Formula & System & Theory & Remark & Result \\
\hline
amorphous InGaZnO4 of low density (5.53 g/cm³) & Zn atom (bonded to 4 O at 1.92 to 2.03 Å) (the higher in coupling of 2 such), defect-free, quenched sample 2 & r2SCAN with semicore states & such values missed their lab check; a learned potential made the glass; the sign means little, as η is near 1 & electric quadrupole interaction constant C_Q(⁶⁷Zn) 22.7 MHz \\
gaseous AlHMeCl & name: chlorohydrido(methyl)aluminium & binary-encounter-Bethe (BEB) theory on Hartree-Fock orbitals with an ωB97M-V threshold & not checked against measurements & 100 eV total electron ionisation (EI) cross-section 8.93 Å²; 200 eV total electron ionisation (EI) cross-section 6.80 Å²; 500 eV total electron ionisation (EI) cross-section 3.85 Å²; 1000 eV total electron ionisation (EI) cross-section 2.30 Å² \\
substrate-free HfO2 film with a thickness of 5 cation layers, cut parallel to the (111) plane of the polar Pca21 crystal & polar axis ∥ c, 1×2 cell (90 Å²), OH⁻ adsorption on the (+) face and H⁺ adsorption on the (−) face, 1 each per cell & r2SCAN+rVV10 & not checked against measurements & average cation–OH bond length for 2-fold coordinated OH on the negative polar surface 2.19 angstrom; mean atoms-in-molecules (AIM) charge of OH shared by 2 cations on the negatively poled face -0.70 e \\
gas-phase reaction TaBr5 → TaBr4 + Br & - & rev-vdW-DF2//PBE0-D3(BJ) & not checked against measurements & reaction enthalpy at 298 K 297.5 kJ mol⁻¹ \\
SiCl4 adsorbed on bare rutile TiO2(110) & coverage 0.87 per nm², intact & rev-vdW-DF2//r2SCAN+rVV10 & not checked against measurements; depends on the slab's thickness; at best metastable, as a reacted form is lower in r2SCAN+rVV10 & E_slab+ads − E_slab − E_ads,free -0.58 eV \\
gas-phase reaction BH2(OEt) → BH + EtOH & - & transition-state theory on PBE0-D3(BJ) & not checked against measurements; the saddle lies below the separated products & log10 of the high-pressure-limit rate constant in s⁻¹ at 200 °C -39.6; log10 of the high-pressure-limit rate constant in s⁻¹ at 300 °C -29.6; log10 of the high-pressure-limit rate constant in s⁻¹ at 400 °C -22.6 \\
OSG network (SiCOH) of composition Si22C22O33H66 with as many CH3 groups as silicon atoms & reaction Si-O + H2 → Si-H + H-O of one molecule with one Si-O bond, for one representative 1.63 Å Si–O bond, attacked Si coordinated by 3 O and 1 C, leaving O by 2 Si, Si–O–Si angle 148° & r2SCAN on r2SCAN+rVV10 geometries & not checked against measurements; the glass is a bond-switching model & ΔE(free molecule + empty glass → pre-reaction complex) 0.09 eV \\
reaction Al(CH3)(Cp)* → Al(Cp)* + CH3* on Al-terminated θ-CuAl2(001) & - & harmonic transition-state theory on rev-vdW-DF2 & this method missed its lab check on barriers; the barrier may be far too high, as the path may not begin at the reactant's lowest pose; the path may not begin at the reactant's pose & log10 of the reverse rate constant in s⁻¹ at 300 °C, per site at unit coverages 8.1 \\
the aqueous cleavage of the Si-N bond of Si(OH)3-NH2 (a cluster model of silicon nitride) by OH⁻ with N(CH3)4⁺ & 3 further explicit waters, etchant at 1 mol/L, its parts already together, associative path & r2SCAN-D4/SMD//B3LYP-D4 & this method missed its lab check; ωB97M-V's Si-N barriers are far below those from measured etch rates & ΔG‡ at 25 °C (maximum rise in G from the reactants or any prior minimum) 52.2 kJ mol⁻¹; per-bond log10 TST rate (rate in s⁻¹) for 1 M preassociated etchant at T = 25 °C 3.7 \\
N2O adsorbed on bare W(110) & coverage 0.88 per nm², intact & r2SCAN+rVV10 & at best metastable, as a reacted form is lower in r2SCAN+rVV10 & shortest bond from adsorbate N to surface W 2.05 angstrom; shortest bond from adsorbate O to surface W 2.01 angstrom; largest N-N bond length change, adsorbed minus free molecule 0.262 angstrom; largest change in N-O bond length on adsorption 0.257 angstrom \\
a free-standing (112) film of 8 cation layers cut from tetragonal (P42/nmc) Hf0.5Zr0.5O2 & indexed on a 3.6 × 3.6 × 5.2 Å cell, Hf and Zr in alternate planes, in-plane lattice relaxed, with areas as cut, bare & PBEsol on r2SCAN+rVV10 geometries & not checked against measurements; the film left that phase as it relaxed, and what it became depends on the search & slab energy in excess of the bulk crystal divided by the total area of both surfaces 1.405 J/m^2; E − E(bulk monoclinic P21/c) 508.6 meV per cation; absolute difference in E_vac between the top and bottom surfaces 0.00 eV \\
magnesium oxide (MgO) & complex of a Li substitutional on Mg and the Mg vacancy, energetically preferred configuration in each charge state & HSE06 hybrid DFT & the supercell may bias an open shell's anisotropy; not checked against measurements & variation in defect formation energy with Fermi level at the top of the valence band, charge state -1, isotropic volume change of -1.5% 32 meV; variation in defect formation energy with Fermi level at the top of the valence band, charge state -1, isotropic volume change of +1.5% -43 meV; E_f(ε) − E_f(0) for charge state q = -1 with EF at the VBM, biaxial strain ε = -2% in the (001) plane, most favorable orientation -59 meV; strain-induced shift in formation energy for the lowest-energy defect orientation, uniaxial stress along [110], -1% strain, q = -1, EF = E_VBM -39 meV; strain-induced shift in formation energy for the lowest-energy defect orientation, uniaxial stress along [110], +1% strain, q = -1, EF = E_VBM -84 meV \\